DFT results

[PBEsol ΔSCF on r2SCAN+rVV10 geometries] bare MgO(100), surface Mg atom (bonded to 4 O, and to 2 F of the adsorbate; level with the adsorbate-free surface's top heavy atom) beside the adsorbed product of the step WF6 → WF5* + F*, coverage 0.71 per nm² (remark: its lab check passed, but had no case like this; its calibration, in a metal, may not carry over; the product may have lower forms): core-level Mg 2p3/2 binding energy (from the vacuum level of the adsorbate-free surface, calibrated to one measured line) = 53.64 eV
[HSE06 ΔSCF on r2SCAN+rVV10 geometries] AlN(10-10), with one NH2 on each top Al and one H on each top N, Mg atom (in C5H5Mg; bonded to 3 C, and to 2 N of the surface) of the adsorbed product of the step N-H* + MgCp2 → N-Mg(C5H5)* + CpH, coverage 1.08 per nm² (remark: its lab check passed, but had no case like this; its calibration, in a metal, may not carry over; the product may have lower forms): core-level Mg 2p3/2 binding energy (from the vacuum level of the adsorbate-free surface, calibrated to one measured line) = 55.00 eV